Simulation summary

At the SCAN level, orthorhombic Ca2ZnMnO5 (Ima2) shows a highest magnetic moment on any atom of 2.33 μ_B, a magnetization of 0.00 T and a magnetic energy difference ΔE = E_other − EFM (lowest-energy other order) of -38 meV per magnetic atom.
At the r2SCAN meta-GGA level, trigonal SrMgHgAs2 (P3m1) shows a mass density of 6.05 g/cc, an E_hull (compound itself excluded from the hull) of 5 meV per atom, an E_coh of 2.79 eV/atom and a D(EF) of 0.00 per eV per atom.
At the band alignment in G0W0 (on r2SCAN's bands) level, the (001) surface of monoclinic NaSi3BO8 (P21) shows a G0W0 ionization potential of the most stable surface of 10.20 eV and an electron affinity χ at the G_0W_0 level of 0.94 eV.
At the r2SCAN with spin-orbit coupling level, tetragonal GaAlSb2 (I-42d) shows a r2SCAN valence-band split-off energy of 0.681 eV, a VBM spin splitting (r2SCAN) of 0.000 meV, a r²SCAN linear spin-splitting constant α_VBM of 0.03 eV Å, a relative weight of the Rashba component in the r2SCAN valence-band-edge spin texture of 0.00 % and a CB-edge spin splitting Δc from r2SCAN of 11 meV.
According to HSEsol, Mg5Cd24SiSe30 (C2) has a calculated fundamental gap including spin–orbit effects of 0.73 eV, a mass density of 5.23 g/cc and an E_hull (compound itself excluded from the hull) of 42 meV per atom.
At the r2SCAN meta-GGA level, triclinic Tl2Hf2O5 (P-1) shows a formation energy from the elements of -2.67 eV/atom.
According to r2SCAN meta-GGA, Ca2NdCd2 (P4/mbm) has a V/N of 31.2 Å³ per atom.
According to r2SCAN meta-GGA, Ti3Au2C2Sb (R3m) has a bulk elastic modulus of 136 GPa.
According to r2SCAN meta-GGA, the (110) surface of tetragonal Cs2CaCl4 (I4/mmm) has a surface energy per unit area of 0.24 J m⁻².
At the RPA, on RPBE's structures level, the (001) surface of tetragonal HfPd5Tl2 (I4/mmm) (sites: 2) (remark: relaxed again to a c axis 6% longer than its try's) shows a RPA adsorption energy of H of 0.36 eV, a RPA adsorption energy of CO of 0.10 eV and a ΔE_H* − ΔE_CO* at the RPA level of 0.27 eV.
According to r2SCAN meta-GGA, orthorhombic Rb2GdScO4 (Pbcm) has an elastic shear modulus of 52 GPa and a Young's modulus of elasticity of 131 GPa.
At the r2SCANh level, trigonal Ag2InGaO4 (P-3m1) shows a calculated minimum direct energy gap of 2.58 eV, a calculated fundamental gap including spin–orbit effects of 1.62 eV, a mass density of 7.28 g/cc and an E_hull (compound itself excluded from the hull) of 50 meV per atom.
At the r2SCAN meta-GGA level, tetragonal Zr8RuRh3Cu4Sn8 (P-4) shows a V/N of 20.6 Å³ per atom.
At the HSE06 hybrid DFT level, rhombohedral Tl8Ge5O14 (R-3c) shows a calculated band-gap energy of 3.16 eV.
According to r2SCAN meta-GGA, the (111) surface of cubic Zr4Ni5Sn4 (P-43m) has a surface energy per unit area of 1.79 J m⁻².
At the DD-RSH-CAM with spin-orbit coupling level, Sr2Cd2P2Se (R-3m) shows a calculated band-gap energy of 2.06 eV.
According to r2SCAN meta-GGA, the (101) surface of tetragonal bismuth oxide (P-421c) has an ionization potential (IP) of 5.00 eV.
According to DFT (PBEsol), Pa2CuAu3 (Fmmm) has an elastic shear modulus of 67 GPa and a Young's modulus of elasticity of 176 GPa.
At the r2SCAN+U level, orthorhombic Ni3O2(BO3) (Pbam) shows a magnetization M of 0.33 μB per atom.
According to r2SCAN+rVV10, rhombohedral AgTa3V2O13 (R-3c) has a calculated band-gap energy of 2.25 eV.
According to r2SCAN meta-GGA, HoCoGe2 (Cmcm) has an elastic shear modulus of 41 GPa and a Young's modulus of elasticity of 110 GPa.
According to r2SCAN meta-GGA, the (311) surface of C15 ScAl2 has an electron work function of 3.88 eV.
According to PBEsol+U, on the structure from r2SCAN+U, of the electrons alone, at long wavelengths, cubic NaDyCu6O8 (Pm-3) has a refr. index of 3.166 and a Δn of 0.000.
According to r2SCAN+rVV10, the (0001) surface of trigonal GeSbTe2I (P321) has a surface energy per unit area of 0.10 J m⁻².